At the r2SCAN level, a freestanding 1.12 nm thick membrane with (110) surface orientation, made of molybdenum silicide Mo₃Si (Pm3̄n) (13 atomic layers, Si-terminated on both sides, T = 300 K, transport along [001], projected onto atomic spheres) shows a share of the ballistic conductance (layer 1 from the top, Si) of 1.5 %, a share of the ballistic conductance (layer 2 from the top, Mo) of 12.8 %, a share of the ballistic conductance (layer 3 from the top, Mo) of 11.4 %, a share of the ballistic conductance (layer 4 from the top, Mo) of 8.2 %, a share of the ballistic conductance (layer 5 from the top, Si) of 0.7 % and a share of the ballistic conductance (layer 6 from the top, Mo) of 9.6 %.

At the HSE06 level, the point defect Ir_Al in alpha-Al₂O₃ (R3̄c) (charge -1, spin 1/2, about C1 symmetry, nucleus: Al with 6 O at 1.82 to 2.03 Å, 2.75 Å from the atom with the most spin) (remark: the isotropic part lacks core polarization) shows an isotropic ²⁷Al hyperfine coupling a of -5.62 MHz and an axial ²⁷Al hyperfine coupling b (A∥ = a + 2b) of 0.74 MHz.

According to ωB97M-V//r2SCAN+rVV10, the reaction GaCl3(g) + NH2* → NH(GaCl2)* + HCl(g) (exchange with a surface group; the two bonds swap partners) at a surface Ga atom on otherwise clean GaN(10-10) (a neighbouring N bears H, 1.32 nm² cell) (remark: not checked against measurements; the saddle covers only part of the step) has an activation barrier (from the adsorbed state) of 1.82 eV and a transition-state energy (relative to the separated reactants) of -1.05 eV.

According to r2SCAN with semicore states, an In atom (bonded to 6 O at 2.12 to 2.53 Å) in amorphous In-Zn mixed oxide with a molar In-to-Zn ratio of 2:1 (pristine, quenched model 6) (remark: such values missed their lab check, which had only other elements; a learned potential made the glass) has a quadrupole coupling C_Q of ¹¹⁵In of 233 MHz.